DFT results

| formula | system | functional | remark | result |
|---|---|---|---|---|
| Rh(EtCp)(CO)2/H2O2 thermal ALD process for Rh on Rh(111) | doses: 10 Pa for 2 s then 100 Pa for 10 s, with 5 s purges | a mean-field microkinetic model on RPBE//rev-vdW-DF2 (worse than guessing on published processes) | this model missed its lab check; the model has no sink for the precursor's carbon, so any that stays limits growth; unlimited, CVD-like growth from an endless supply of gas, with solid C favoured; may be a numerical spike | net Rh loading per cycle at T = 100 °C 4.2 atoms/nm² |
| 2×1-reconstructed Si(100) with both atoms of each dimer terminated by one Cl apiece | reaction PH3 → PH2* + H* (opening one of the surface's Si-Si bonds), 1.18 nm² cell | r2SCAN+rVV10 | this method missed its lab check on barriers | surface reaction barrier starting from the adsorbed state 1.77 eV; transition-state level, with the zero of energy at the separated reactants 1.62 eV |
| bare W(110) | reaction HfCl4 → HfCl3* + Cl* at a full inhibitor layer of 3-hexyne (bound by hexyne → C6H9* + ½ H2; 3.4 per nm²), 1.48 nm² cell, gas at 10 Pa | transition-state theory on rev-vdW-DF2//r2SCAN+rVV10 | not checked against measurements; the product can fall back, so it assumes a further step that takes 1 s; the top may be a constrained point on the way into the layer; with estimated vibrations | log10(r_net / s⁻¹) per site at 150 °C, competing reactions neglected -25.5; log10(r_net / s⁻¹) per site at 250 °C, competing reactions neglected -23.3; log10(r_net / s⁻¹) per site at 350 °C, competing reactions neglected -21.8 |
| TiO2 (anatase) with mixed substitutional and interstitial Be doping (1 in place of Ti and 1 interstitial per 16 f.u.) | lowest arrangement found, stress-free, space group P1, the ideal anatase cell's axes a ≤ b | PBEsol | the same calculation in r2SCAN+rVV10 missed its lab check; the cell is polar, so this may be a frozen ferroelectric's response | soft-mode frequency ω_s in the a direction 244 cm^-1; frequency of the soft mode polarized along b 228 cm^-1; soft-mode frequency ω_s in the c direction 326 cm^-1; fractional soft-mode contribution to ε_ion along a 0.11; fraction of the b-axis ionic permittivity due to the soft mode 0.23; c-axis soft-mode contribution normalized to the c-axis ionic dielectric constant 0.14 |